Formula  Space group  Case  Functional  Result  experiment
triclinic C14H14Br2N2OZn  P-1, No. 2  -  HSE06+D3  density 1.919 g/cm³; mean distance to the nearest neighbour 1.242 Å; lattice constant a 8.052 Å; lattice constant b 9.260 Å; lattice constant c 10.56 Å; mean distance from the Br site to its first shell of neighbours 2.360 Å  -
perovskite KZnF3  Pm-3m, No. 221  +2.4% isotropic strain within the (110) plane  DFT (PBEsol)  density 3.906 g/cm³; mean distance to the nearest neighbour 2.198 Å; shortest distance from K to its first shell of neighbours 2.811 Å; longest distance from K to its first shell of neighbours 2.938 Å; strain normal to the (110) plane -2.044 %  unstrained KZnF3 (perovskite, Pm-3m): density 4.02 g/cm³
hexagonal NaInSbH  P63mc, No. 186  -  hybrid DFT (HSE06)  density 4.328 g/cm³; mean distance to the nearest neighbour 2.281 Å; lattice constant a 4.520 Å; lattice constant c 11.30 Å; mean distance from the Sb site to its 3 nearest neighbours 2.822 Å  -
tetragonal WPt5  P4/mmm, No. 123  -  DFT (r2SCAN)  density 20.88 g/cm³; mean distance to the nearest neighbour 2.752 Å; lattice constant a 2.765 Å; lattice constant c 12.06 Å; mean distance from the W site to its 12 nearest neighbours 2.748 Å  -
cubic Li3Ge  Fm-3m, No. 225  -  DFT (r2SCAN)  density 2.601 g/cm³; mean distance to the nearest neighbour 2.686 Å; lattice constant a 6.203 Å; mean distance from the Li site to its 8 nearest neighbours 2.686 Å  -
monoclinic Ru3Cu2Co2  C2/m, No. 12  -  DFT (PBEsol)  density 10.76 g/cm³; mean distance to the nearest neighbour 2.503 Å; lattice constant a 11.02 Å; lattice constant b 2.588 Å; lattice constant c 6.370 Å; β of the conventional cell 111.3 °  -
Au3TeSe3Br  R3m  -  DFT (r2SCAN)  density 7.582 g/cm³; mean distance to the nearest neighbour 2.519 Å; lattice constant a 8.161 Å; lattice constant c 11.79 Å; mean distance from the Au site to its 4 nearest neighbours 2.750 Å  -
rhombohedral CaPbTl2Se2Cl2  R3m, No. 160  -  r2SCAN+rVV10  density 6.103 g/cm³; mean distance to the nearest neighbour 2.978 Å; lattice constant a 4.234 Å; lattice constant c 46.53 Å; mean distance from the Cl site to its 3 nearest neighbours 2.931 Å  -